| crystal | symmetry | functional | formation enthalpy [eV per atom] |
|---|---|---|---|
| Gd7Pt3 | P63mc | DFT-r2SCAN | -0.85 |